According to rev-vdW-DF2, solid Lu(C14H26NO2)3 (C14H26NO2 has SMILES COCCN=C(C=C([O-])C(C)(C)C)C(C)(C)C) (molecular crystal, space group P21/c, 4 formula units per primitive cell, hypothetical packing copied from the Er analogue) (remark: this method missed its lab check on differences between like compounds; this functional's sublimation energies depend on the pseudopotentials) has a static sublimation energy (no vibrations) of 190.4 kJ/mol, a sublimation enthalpy at 298 K (estimated as the static energy minus 2RT) of 185.4 kJ/mol, an energy to separate the crystal into unrelaxed molecules of 200.3 kJ/mol and an energy change of a free molecule on relaxing from its shape in the crystal of -9.9 kJ/mol.
At the r2SCAN+rVV10//rev-vdW-DF2 level, solid Pr(C13H23)3 (C13H23 has SMILES C=C(C=C([CH2-])C(C)(C)C)C(C)(C)C) (molecular crystal, space group P-1, 2 formula units per primitive cell) (remark: the same calculation in rev-vdW-DF2 missed its lab check on differences between like compounds) shows a static sublimation energy (no vibrations) of 177.1 kJ/mol and a sublimation enthalpy at 298 K (estimated as the static energy minus 2RT) of 172.1 kJ/mol.
According to r2SCAN+rVV10//rev-vdW-DF2, the sublimation Sr2(C9H19N4)4(s) → Sr2(C9H19N4)4(g) (C9H19N4 has SMILES CC(=CC(C)=NN(C)C)[N-]N(C)C) (molecular crystal, space group P21/c, 2 formula units per primitive cell) (remark: the same calculation in rev-vdW-DF2 missed its lab check on differences between like compounds) has a static sublimation energy (no vibrations) of 250.4 kJ/mol and a sublimation enthalpy at 298 K (estimated as the static energy minus 2RT) of 245.4 kJ/mol.
At the r2SCAN+rVV10//rev-vdW-DF2 level, solid Pt(C8H11O2)2 (C8H11O2 has SMILES CC(=O)C1=C([O-])CCCC1) (molecular crystal, space group Pbca, 4 formula units per primitive cell, hypothetical packing copied from the Pd analogue) (remark: the same calculation in rev-vdW-DF2 missed its lab check on differences between like compounds) shows a static sublimation energy (no vibrations) of 176.3 kJ/mol and a sublimation enthalpy at 298 K (estimated as the static energy minus 2RT) of 171.3 kJ/mol.
At the r2SCAN-D4//rev-vdW-DF2 level, solid In(C8H13O3)3 (C8H13O3 has SMILES CC([O-])=CC(=O)OC(C)(C)C) (molecular crystal, space group P21/c, 4 formula units per primitive cell, hypothetical packing copied from the Fe analogue) (remark: the same calculation in rev-vdW-DF2 missed its lab check on differences between like compounds) shows a static sublimation energy (no vibrations) of 143.8 kJ/mol, a sublimation enthalpy at 298 K (estimated as the static energy minus 2RT) of 138.9 kJ/mol and a D4 dispersion part of the static sublimation energy of 102.6 kJ/mol.
According to r2SCAN+rVV10//rev-vdW-DF2, solid TiZr(C5H11NO2)3(C3H7O)2 (C5H11NO2 has SMILES CN(CC[O-])CC[O-], C3H7O has SMILES CCC[O-]) (molecular crystal, space group C2/c, 4 formula units per primitive cell, an ordered model of a disordered crystal) (remark: the same calculation in rev-vdW-DF2 missed its lab check on differences between like compounds) has a static sublimation energy (no vibrations) of 186.7 kJ/mol and a sublimation enthalpy at 298 K (estimated as the static energy minus 2RT) of 181.8 kJ/mol.
According to r2SCAN-D4//rev-vdW-DF2, solid La(C17H29)2(BH4) (C17H29 has SMILES CC(C)(C)c1cc(C(C)(C)C)[c-](C(C)(C)C)c1) (molecular crystal, space group C2/c, 2 formula units per primitive cell, hypothetical packing copied from the Dy analogue) (remark: the same calculation in rev-vdW-DF2 missed its lab check on differences between like compounds; the molecule's bonding changes as it leaves the crystal) has a static sublimation energy (no vibrations) of 122.8 kJ/mol, a sublimation enthalpy at 298 K (estimated as the static energy minus 2RT) of 117.9 kJ/mol and a D4 dispersion part of the static sublimation energy of 104.4 kJ/mol.
At the PBE0-D4//rev-vdW-DF2 level, the sublimation Hf2(C7H17N2O)2(OEt)6(s) → Hf2(C7H17N2O)2(OEt)6(g) (C7H17N2O has SMILES CN(C)CC([O-])CN(C)C) (molecular crystal, space group P-1, 2 formula units per primitive cell, hypothetical packing copied from the Ti analogue, an ordered model of a disordered crystal) (remark: the same calculation in rev-vdW-DF2 missed its lab check on differences between like compounds) shows a static sublimation energy (no vibrations) of 155.5 kJ/mol, a sublimation enthalpy at 298 K (estimated as the static energy minus 2RT) of 150.5 kJ/mol and a D4 dispersion part of the static sublimation energy of 180.8 kJ/mol.
At the rev-vdW-DF2 level, the sublimation 1/2 Ti2(C5Me5)2F6(s) → TiC10F3H15(g) (molecular crystal, space group P21/c, 6 formula units per primitive cell) (remark: this method missed its lab check on differences between like compounds; this functional's sublimation energies depend on the pseudopotentials) shows a static sublimation energy (no vibrations) of 100.6 kJ/mol and a sublimation enthalpy at 298 K (estimated as the static energy minus 2RT) of 95.7 kJ/mol.
According to r2SCAN+rVV10//rev-vdW-DF2, solid C3H12BN (SMILES [BH3-][NH2+]CCC) (molecular crystal, space group P21/c, 4 formula units per primitive cell) (remark: the same calculation in rev-vdW-DF2 missed its lab check on differences between like compounds) has a static sublimation energy (no vibrations) of 98.2 kJ/mol and a sublimation enthalpy at 298 K of 93.5 kJ/mol.